Computed values

GGA-PBE run on cubic GeTe (Fm-3m) finished: cell length a = 6.014 Å, crystallographic density D_x = 6.113 g/cc, mean NN distance = 3.007 Å; vs experimental value: a = 6.02 Å (cubic), density = 6.16 g/cm³ (cubic, 298 K)
GGA-PBEsol run on orthorhombic VAsBr (Cmmm), at 4 GPa finished: cell length a = 8.481 Å, b = 8.759 Å, lattice constant c = 3.175 Å, crystallographic density D_x = 5.795 g/cc, mean NN distance = 2.413 Å, smallest first-neighbour distance of bromine = 2.435 Å